Calculated properties

formula	space group	theory	volume [Å³ per atom]
tetragonal AlInSe2	I4/mcm	r2SCAN	25.7
tetragonal Al3Ru2Ta	P4mm	r2SCAN	14.4
LaRu2SiGeN	I4mm	PBEsol	16.4
monoclinic Mg3O5Zn2	C2/m	r2SCAN	9.5